DFT results

compound, symmetry, theory, remark, DOS within ~0.2 eV of E_F [states/eV per atom]
Bi-II, -, DFT-PBEsol, -, 0.547
Hf₃Se₅Te, P3m1, r2SCAN+D3(BJ), doubtful, 0.078